Calculated properties

Calculations on Sc2Pd2Pb (#127) (+3% biaxial strain in the (110) plane) with DFT (r2SCAN) (remark: doubtful) yield an E_strain of 14.69 meV/atom.
Calculations on ScBiGa2O6 (#147) with DFT-PBEsol yield a volume of 12 Å³ per atom.
Calculations on SbSeCl (#11) with HISS+SOC yield a calculated bandgap energy of 1.4 eV.
Calculations on Co3Mn2Ru2Ni (#115) with PET-OMat-S (machine-learned potential) yield a formation energy per atom of 0.0 eV per atom.
Calculations on Rb2Au6SnPb (#160) with DFT (r2SCAN) yield an average DOS within approximately ±0.2 eV of the Fermi level of 0.117 states/eV per atom.
With DFT (r2SCAN), we obtain for Sr8SnPbO12 (#148) a median of the optical transition energies of 8.695 eV.
With hybrid DFT (HSE06), we obtain for CuGa4AlTe8 (#111) (+1.5% uniaxial strain along [001]) a calculated bandgap energy of 1.0 eV.
Calculations on CrAu3 (P63/mmc) (spins up-up-down-down) with DFT (r2SCAN) yield an average DOS within approximately ±0.4 eV of the Fermi level of 0.390 states/eV per atom, a maximum site-projected spin moment of 3.576 μ_B and an energy relative to the ferromagnetically initialized state of -65.41 meV per Cr atom.